Computed values

HfRhIr (P63/mmc) | r²SCAN | Hf 5d orbital occupancy per atom: 2.9 | E_F-referenced center of mass of the occupied Hf 5d partial DOS: -3.27 eV | Rh 4d orbital occupancy per atom: 8.3 | E_F-referenced center of mass of the occupied Rh 4d partial DOS: -2.97 eV | Ir 5d orbital occupancy per atom: 8.0 | E_F-referenced center of mass of the occupied Ir 5d partial DOS: -2.96 eV
Ga3Al2 (No. 2) | r²SCAN | CIE 1976 lightness: 97 | a*: 0.00 | CIE 1976 b* coordinate: 0.00 | metric chroma C*_ab: 0.00
RhZn2Ga (No. 194) | r²SCAN | bare intraband plasma frequency ħω_p: 6.10 eV | smallest eigenvalue of the unscreened plasma frequency tensor: 4.94 eV | energy of the lowest-lying plasmon: 14.36 eV | plasmonic figure of merit −ε′/ε″ at 633 nm: 0.32 | total solar absorptance of an opaque surface: 37 % | visible light transmittance of a 10 nm film: 39 %
Fe3ZnGe (No. 166) | r²SCAN | largest spin magnetic moment in an atom-centered sphere: 2.57 μB | energy difference E_non-AM − E_AM between the most stable non-altermagnetic and altermagnetic orders: -284 meV per magnetic atom
CaAl2Ge2 (P63/mmc) | r²SCAN | ħω_p: 1.44 eV | RMS Fermi velocity: 3.92 ×10⁵ m/s | electrical resistivity times electron MFP: 100 ×10⁻¹⁶ Ω m² | min. plasma freq.: 1.28 eV | ω_p,max: 1.72 eV | electrical resistivity times electron mean free path (ρ·λ) for transport along the best axis: 73.6 ×10⁻¹⁶ Ω m²
Sr6Co(CN2)2N3 (No. 18) | r²SCAN | valence-band separation E_v1 − E_v2 within the VBM spin channel: 0.00 eV
MgVO2 (No. 227) | r2SCAN+U | magnetic moment: 0.0 μB/atom
MgCu5Zn4 (No. 123) | r²SCAN | G: 41.7 GPa | E-modulus: 112 GPa | Poisson's coefficient ν: 0.34 | ρ: 7.74 g cm⁻³ | bulk modulus under hydrostatic loading: 117 GPa | A_U: 7.4
Ba2Sc2Bi2P (No. 139) | r2SCAN+rVV10 | average Bader volume of Ba: 32.1 Å³ | average Bader volume of Sc: 12.7 Å³ | average Bader volume of Bi: 52.8 Å³ | average Bader volume of P: 28.5 Å³
AuGaGe (No. 216) | r²SCAN | average Bader volume of Au: 23.5 Å³ | average Bader volume of Ga: 16.1 Å³ | average Bader volume of Ge: 18.9 Å³
HfTi5Ru4 (No. 123) | r²SCAN | EFG tensor eigenvalue V_zz for Hf: 3.32 ×10²¹ V/m² | EFG asymmetry (Hf): 0.00 | abs(C_Q) for Hf: 270 MHz | highest-frequency Hf NQR line: 57.9 MHz
MnAu2(CN)8·8H2O (No. 2) | r2SCAN+rVV10 | Mn 3d orbital occupancy per atom: 5.2 | VBM-referenced center of mass of the occupied Mn 3d partial DOS: -1.63 eV | Au 5d orbital occupancy per atom: 9.0 | VBM-referenced center of mass of the occupied Au 5d partial DOS: -7.00 eV | C 2p orbital occupancy per atom: 2.6 | VBM-referenced center of mass of the occupied C 2p partial DOS: -5.37 eV